Na4Al2Sc2Te5Se3 (space group Cm) | DFT (r2SCAN) | formation energy per atom: -1.2 eV per atom
HfZrSnN (space group P6̄m2) | HISS | density of states within about 0.4 eV of the Fermi energy: 0.360 states/eV per atom
(1 0 1) ScMn₂Ga₄ surface (space group I4/mmm), film thickness 7.9 Å | PBEsol+DMFT | largest long-lived d-shell local moment in the paramagnetic state: 3.607 μ_B | instantaneous d-shell moment (maximum over sites): 3.745 μ_B
Bi₂MnNiO₆ (space group P2₁/c), point defect Mn_Ni⁰, 40-atom supercell, elemental reference states | DFT (r2SCAN) | formation enthalpy: -1.8 eV